First-principles data

Calculations on SrAl2Br8 (P2/c) with r²SCAN+rVV10 yield a quadrupole coupling size (Al) of 1.69 MHz and a highest NQR line (Al) of 0.500 MHz.
Calculations on monoclinic CrGd2MnO6 (P2_1/c, No. 14) with r²SCAN+U yield a quadrupole coupling size (Cr) of 12.3 MHz, a highest NQR line (Cr) of 6.21 MHz, a field gradient Vzz (Mn) of 5.58 ×10²¹ V/m², a field gradient's asymmetry (Mn) of 0.55, a quadrupole coupling size (Mn) of 44.6 MHz and a highest NQR line (Mn) of 12.7 MHz.
With r²SCAN+U+rVV10, we obtain for MnInBr2Cl (P21/m) a quadrupole coupling size (In) of 59.8 MHz, a highest NQR line (In) of 9.90 MHz, a field gradient Vzz (Cl) of 6.25 ×10²¹ V/m², a field gradient's asymmetry (Cl) of 0.24, a quadrupole coupling size (Cl) of 12.4 MHz and a highest NQR line (Cl) of 6.24 MHz.
Calculations on orthorhombic Au2LaPd (Cmcm, No. 63) with r2SCAN yield a quadrupole coupling size (Pd) of 179 MHz and a highest NQR line (Pd) of 52.1 MHz.
Calculations on triclinic CaCuIrO5 (P-1, No. 2) with r²SCAN+U yield a quadrupole coupling size (Cu) of 77.6 MHz and a highest NQR line (Cu) of 39.2 MHz.
Calculations on trigonal AlO6PaV (P312, No. 149) with r2SCAN yield a quadrupole coupling size (V) of 7.60 MHz, a highest NQR line (V) of 1.62 MHz, a field gradient Vzz (O) of -3.75 ×10²¹ V/m², a field gradient's asymmetry (O) of 0.46, a quadrupole coupling size (O) of 2.32 MHz and a highest NQR line (O) of 0.671 MHz.
With r2SCAN, we obtain for hexagonal Au2In3Pd3 (P6_3/mcm, No. 193) a quadrupole coupling size (In) of 210 MHz and a highest NQR line (In) of 34.8 MHz.
Calculations on monoclinic LaO4Ta with r2SCAN yield a quadrupole coupling size (Ta) of 823 MHz and a highest NQR line (Ta) of 171 MHz.
With r²SCAN+rVV10, we obtain for orthorhombic Ba2CaOSb2Sr (Immm, No. 71) a quadrupole coupling size (O) of 1.55 MHz and a highest NQR line (O) of 0.459 MHz.
Calculations on tetragonal HgS4SiTl2 (I-42m, No. 121) with r²SCAN+rVV10 yield a quadrupole coupling size (S) of 14.1 MHz and a highest NQR line (S) of 8.03 MHz.
Calculations on orthorhombic Nb4RuTi4 (Fmmm, No. 69) with r2SCAN yield a quadrupole coupling size (Ru) of 29.1 MHz and a highest NQR line (Ru) of 8.29 MHz.
With r²SCAN+U, we obtain for orthorhombic LaMnO4Sr (Cmcm, No. 63) a quadrupole coupling size (La) of 68.9 MHz, a highest NQR line (La) of 14.7 MHz, a field gradient Vzz (Mn) of 0.36 ×10²¹ V/m², a field gradient's asymmetry (Mn) of 0.46, a quadrupole coupling size (Mn) of 2.90 MHz and a highest NQR line (Mn) of 0.837 MHz.
With r2SCAN, we obtain for CuInCr4S8 (F-43m) a quadrupole coupling size (In) of 8.22 MHz, a highest NQR line (In) of 1.37 MHz, a field gradient Vzz (Cr) of 0.49 ×10²¹ V/m², a field gradient's asymmetry (Cr) of 0.53, a quadrupole coupling size (Cr) of 1.77 MHz and a highest NQR line (Cr) of 0.927 MHz.
Calculations on monoclinic C7H11NO3S (Cc, No. 9) with r²SCAN+rVV10 yield a quadrupole coupling size (S) of 5.84 MHz and a highest NQR line (S) of 3.35 MHz.
Calculations on orthorhombic BaF4Ni (Cmc2_1, No. 36) with r²SCAN+U yield a quadrupole coupling size (Ni) of 16.0 MHz and a highest NQR line (Ni) of 8.14 MHz.
With r2SCAN, we obtain for rhombohedral F6Hg2LiNa (R-3, No. 148) a quadrupole coupling size (Li) of 0.053 MHz, a highest NQR line (Li) of 0.026 MHz, a field gradient Vzz (F) of 8.13 ×10²¹ V/m² and a field gradient's asymmetry (F) of 0.44.